Calculated properties

Within r2SCAN molecular dynamics, one impact of a neutral 35 eV Ar atom on F/Si(100) at a coverage of 13.5 atoms/nm² (starting from the clean p(2×2) buckled-dimer surface) (θ = 0° from the surface normal, impact parameter b = 0.72 Å (F, height 1.0 Å) and 1.81 Å (Si, depth 0.2 Å), T_slab = 0 K, depth = 0 at the topmost host atom, negative above) (remark: one trajectory, not a mean) is found to have a potential energy gained by the system at time 32.2 fs of 7.81 eV, a potential energy gained by the system at time 42.5 fs of 14.01 eV, a potential energy gained by the system at time 77.8 fs of 19.38 eV, a potential energy gained by the system at time 129.4 fs of 24.79 eV, a potential energy gained by the system at time 198.4 fs of 19.83 eV and a potential energy gained by the system at time 258.4 fs of 18.01 eV.

Within r2SCAN molecular dynamics, one impact of a neutral 25 eV Ar atom on initially bare TiN(100), after 11.2 exchanges per nm² of N for 2 O (incident along the normal, aimed at a point 0.1 Å from the highest Ti atom, on a line that passes 0.10 Å from Ti at the top and 1.69 Å from O 0.4 Å above the top, slab at 0 K, depths below the host's highest atom, negative above it) (remark: one trajectory, not a mean) is found to have a potential energy gained by the system at time 1.2 fs of -0.02 eV, a potential energy gained by the system at time 7.1 fs of -0.04 eV, a potential energy gained by the system at time 13 fs of -0.02 eV, a potential energy gained by the system at time 18.9 fs of 0.78 eV, a potential energy gained by the system at time 26.2 fs of 10.76 eV and a potential energy gained by the system at time 28.8 fs of 15.83 eV.